When AgZn₂ in P6₃/mmc, #194 is calculated with r²SCAN (remark: doubtful: the k-mesh, or the interpolation on it, may be too coarse), the cell parameter a is 5.087 Å and the c lattice constant is 8.037 Å. When a RhPtNiGa(110) slab in F4̄3m, #216 (6.3 Å slab) is calculated with N12, the net magnetization is 0.28 μB/atom. When SnSi₂Ge₆C in Cm, #8 is calculated with mBEEF (remark: doubtful: it includes the strain energy of another functional's geometry), the energy relative to the composition-weighted average of SnSi₈C and SnGe₈C in their Cm forms is 7.426 meV per atom. When a neutral P antisite on the Al site (PAl) (next to 2 P and 2 Sb) in In₂AlPSb₂ in Cm, #8 (36-atom supercell, elemental reference states) is calculated with PBEsol, the formation energy is 1.68 eV. When CsO4Br in I41/amd is calculated with SevenNet-l3i5 (machine-learned potential), the formation energy per atom is -0.42 eV per atom. We ran PET-OMat-S (machine-learned potential) on Fe3PtPd2 in Pmmm and found that its isotropic shear modulus μ (Hill approximation) is 122.2 GPa, its Hill Young's modulus EH is 242.9 GPa, its Poisson's ratio νH in the Hill approximation is -0.006, its polycrystalline longitudinal sound velocity is 4.462 km s⁻¹, its transverse wave speed cT in a polycrystalline solid is 3.164 km s⁻¹ and its elastic Debye temperature θD is 433.6 K. We ran HSE06+D3(BJ) on InSiTe₃ in P3̄1m, #162 and found that its calculated largest spacing between adjacent energy levels near the Fermi level is 0.776 eV and its calculated energy gap between occupied and unoccupied states is 0.776 eV. We ran optB88-vdW on a sheet of SnO₂ in P3̄m1, #164 (1 ML) and found that its electron affinity (EA) is 6.06 eV. As measured, SnO2 (P42/mnm) has an electron affinity of 4.8 eV. We ran r²SCAN on Pt₂Co₂SiGe in P4mm, #99 and found that its formation energy per atom is -0.32 eV per atom. We ran r2SCAN+SOC on a neutral Br antisite on the Mo site (BrMo) in Mo₃S₃Br in R3̄, #148 (28-atom supercell, elemental reference states) (remark: doubtful: it includes the strain energy of another functional's geometry) and found that its formation energy is 4.51 eV. We ran HSEsol on a (110) film of ThAu₂In (approximately 12 Å thick) and found that its electronic DOS in a window of about ±0.2 eV centered on the Fermi energy is 0.434 states/eV per atom. We ran PBEsol on the (110) surface of Co5Pd in P4/mmm (3.6 Å film) and found that its electronic DOS in a window of about ±0.2 eV centered on the Fermi energy is 1.153 states/eV per atom and its largest local spin magnetic moment μ_spin is 1.889 μB.